Simulation summary

We ran transition-state theory on ωB97M-V//r2SCAN+rVV10 on bis(ethylcyclopentadienyl)ruthenium adsorbed on a full inhibitor layer of butyl(dimethylamino)dimethylsilane (bound by SiMe2(nBu)(NMe2) + H* → SiC6H15* + C2H7N; 2.1 per nm²), less one molecule per cell, on amorphous SiO2 with 4.1 OH per nm² (1.45 nm² cell, gas at 10 Pa) (remark: not checked against measurements; one patch of a glass that a learned potential made; the slab has a lower form; with estimated vibrations) and found that its log10 θeq of the intact molecule at 250 °C, neglecting reactions is -3.3.